Calculations on B3 Ga4 N7 (R3m, rhombohedral) with PBEsol yield a formation energy from the elements of -0.53 eV atom⁻¹. Calculations on ordered In0.5Al0.25Ga0.25Se (P1, triclinic) with PET-OMAD-S (machine-learned potential) yield a formation energy from the elements of -0.54 eV atom⁻¹. With PBEsol, we obtain for Nb3WPt8 (Immm) a formation energy from the elements of -0.57 eV atom⁻¹. With OFR2, we obtain for Au1 Cu1 Sb1 (F-43m, cubic) a formation energy from the elements of 0.07 eV atom⁻¹. With PBEsol, we obtain for Zn2PtSn (Cmc21) a formation energy from the elements of -0.30 eV atom⁻¹. With LDA, we obtain for F6 Ir1 Na1 (R-3m, rhombohedral) (remark: doubtful: it includes the strain energy of another functional's geometry) a formation energy from the elements of -1.96 eV atom⁻¹. With PBEsol, we obtain for Pd5AuC2 (C2) a formation energy from the elements of 0.24 eV atom⁻¹. Calculations on Hf1 In1 Rh1 Ru1 (P-43m, cubic) with LDA (remark: doubtful: it includes the strain energy of another functional's geometry) yield a formation energy from the elements of -0.66 eV atom⁻¹. Calculations on CdZn3O4 (R-3m) with PBEsol+D3 (remark: doubtful: it includes the strain energy of another functional's geometry) yield a formation energy from the elements of -1.44 eV atom⁻¹. Calculations on B2 Ba1 Be2 F2 Ni1 O6 (P-3, trigonal) with r²SCAN yield a formation energy from the elements of -2.91 eV atom⁻¹. Calculations on Mo5 Ti3 (Cmmm, orthorhombic) with MACE-MPA-0 (machine-learned potential) yield a formation energy from the elements of -0.10 eV atom⁻¹. With LDA, we obtain for C1 Hf3 N2 (C2/m, monoclinic) (C2/m order with 50% unlike pairs) (remark: doubtful: it includes the strain energy of another functional's geometry) a formation energy from the elements of -1.84 eV atom⁻¹. Calculations on As1 S4 Sc4 (I4/m, tetragonal) with LDA (remark: doubtful: it includes the strain energy of another functional's geometry) yield a formation energy from the elements of -1.93 eV atom⁻¹. With PBEsol, we obtain for Pb1 Pd1 Ti1 (F-43m, cubic) a formation energy from the elements of -0.33 eV atom⁻¹. Calculations on Cu3LaAs2 (P-3m1) with PET-MAD-S 1.6 (machine-learned potential) yield a formation energy from the elements of -0.58 eV atom⁻¹. Calculations on Ag2 Sn5 (C2/m, monoclinic) with HSE06 (remark: doubtful: it includes the strain energy of another functional's geometry) yield a formation energy from the elements of 0.14 eV atom⁻¹. With PET-OMat-S (machine-learned potential), we obtain for Cu12 Si5 (R32, rhombohedral) a formation energy from the elements of -0.02 eV atom⁻¹. Calculations on Ni6 Si1 Ta1 (P4/mmm, tetragonal) with optB88-vdW (remark: doubtful: it includes the strain energy of another functional's geometry) yield a formation energy from the elements of -0.36 eV atom⁻¹. Calculations on Br2 Ca2 F1 H1 (P-4m2, tetragonal) with MS2 yield a formation energy from the elements of -2.30 eV atom⁻¹. Calculations on Hf2 Mo1 Se8 Zr1 (C2/m, monoclinic) with rev-vdW-DF2 yield a formation energy from the elements of -1.06 eV atom⁻¹. With PBEsol, we obtain for PtPd2Au (P4/mmm) a formation energy from the elements of -0.04 eV atom⁻¹. With r²SCAN, we obtain for Au1 Hf2 Sb1 Ti4 (Pm, monoclinic) a formation energy from the elements of -0.37 eV atom⁻¹. Calculations on Ba5Ga5Ge (P-6m2) with PET-OMAD-S (machine-learned potential) yield a formation energy from the elements of -0.48 eV atom⁻¹. Calculations on Hf1 Pt1 Se6 Sn1 (P3m1, trigonal) with RPA@r2SCAN yield a formation energy from the elements of -0.77 eV atom⁻¹. With r2SCAN+rVV10, we obtain for Al7 Co1 Mo1 Ru2 (Cm, monoclinic) a formation energy from the elements of -0.44 eV atom⁻¹. Calculations on Ru2 Si4 Ta1 Ti1 (P4mm, tetragonal) with r2SCAN-L yield a formation energy from the elements of -0.31 eV atom⁻¹. With AM05, we obtain for As1 Cs1 Na2 (Pmmn, orthorhombic) a formation energy from the elements of -0.42 eV atom⁻¹. Calculations on ordered AgAl0.5Ga0.5O2 (C2/m, monoclinic) with PBEsol yield a formation energy from the elements of -1.69 eV atom⁻¹. With rev-vdW-DF2, we obtain for Ir1 Pt1 (I4_1/amd, tetragonal) (remark: doubtful: it includes the strain energy of another functional's geometry) a formation energy from the elements of 0.07 eV atom⁻¹. With r²SCAN, we obtain for C27H20OSe2 (P-1, triclinic) (remark: doubtful: it includes the strain energy of another functional's geometry) a formation energy from the elements of -0.04 eV atom⁻¹. Calculations on Ti5NbC2As2 (Amm2) with PET-OMat-S (machine-learned potential) yield a formation energy from the elements of -0.89 eV atom⁻¹. With PBEsol, we obtain for Al2 Co1 Ni1 (Pmma, orthorhombic) a formation energy from the elements of -0.64 eV atom⁻¹.